- F-43m GaP(111)A with a Fm-3m CdF2(111) overlayer, lattice match 3: r2SCAN+rVV10 with HSE06 band edges valence band offset of CdF2 with respect to GaP -4.11 eV, conduction band offset of CdF2 with respect to GaP -1.10 eV
- Fm-3m ZrO2(110) with an I4/m XeIF7(112) overlayer: r2SCAN+rVV10 with HSE06 band edges valence band offset of XeIF7 with respect to ZrO2 -0.639 eV, conduction band offset of XeIF7 with respect to ZrO2 -0.942 eV
- Fm-3m SrO(100) on Pca21 ZrO2(100): r2SCAN+rVV10 separation work 1.31 J m⁻², minimum distance across the interface d_min 2.18 angstrom, interfacial dipole energy -3.01 eV
- Pbam Ru5Si3(010) on Pnnm InS(100): r2SCAN+rVV10 minimum distance across the interface d_min 2.25 angstrom, interfacial dipole energy -0.903 eV
- R-3m PtCoO2(0001) on Fm-3m Li2Te(111): r2SCAN+rVV10 with HSE06 band edges (remark: this method failed a lab check: a barrier's change between two metals on one substrate) Schottky barrier Φn 0.907 eV, Schottky barrier Φp 2.01 eV
- P63/mmc Ti2InN(0001) deposited on Fm-3m Rb2Te(111): r2SCAN+rVV10 minimum distance across the interface d_min 2.89 angstrom, interfacial dipole energy 4.10 eV
- P-6m2 TaN(10-10) deposited on P42/mnm TiO2(100): r2SCAN+rVV10 minimum distance across the interface d_min 2.02 angstrom, interfacial dipole energy -0.682 eV
- Fm-3m Li2O(111) deposited on P63/mmc K3P(10-10), lattice match 2: r2SCAN+rVV10 separation work 0.270 J m⁻², minimum distance across the interface d_min 2.25 angstrom, interfacial dipole energy 0.0218 eV
- Fm-3m LiBr(110) on I-42d ZnSiAs2(110), fit 2: r2SCAN+rVV10 separation work 0.612 J m⁻², minimum distance across the interface d_min 2.49 angstrom, interfacial dipole energy -1.06 eV
- Fm-3m Au(111) on Cm ScAl3N4(010) [wurtzite (11-20)]: r2SCAN+rVV10 minimum distance across the interface d_min 2.18 angstrom, interfacial dipole energy 1.47 eV
- I4/mmm In(110) on P2/c ScTaO4(110), fit 2: r2SCAN+rVV10 (remark: this method failed a lab check: work of separation) separation work 0.412 J m⁻²
- Amm2 BaTiO3(100) with a Fm-3m LiH(100) overlayer: r2SCAN+rVV10 with HSE06 band edges valence band offset of LiH with respect to BaTiO3 1.89 eV, conduction band offset of LiH with respect to BaTiO3 2.33 eV
- Pm-3m CsPbCl3(100) deposited on Amm2 BaTiO3(100): r2SCAN+rVV10 separation work 1.13 J m⁻², minimum distance across the interface d_min 2.55 angstrom, interfacial dipole energy 0.176 eV
- R-3 CaPtF6(01-12) on C2/m MnPS3(001): r2SCAN+rVV10 with HSE06 band edges valence band offset of CaPtF6 with respect to MnPS3 -2.63 eV, conduction band offset of CaPtF6 with respect to MnPS3 -0.971 eV
- Fm-3m NiSi2(111)/Fd-3m C(111): r2SCAN+rVV10 with HSE06 band edges (remark: this method failed a lab check: a barrier's change between two metals on one substrate) Schottky barrier Φn 4.31 eV, Schottky barrier Φp 0.994 eV
- AgIn/a-Al2O3 gate stack: r²SCAN (remark: a learned potential made the glass; this method failed a lab check: effective work function on HfO₂) effective work function (EWF) 3.92 eV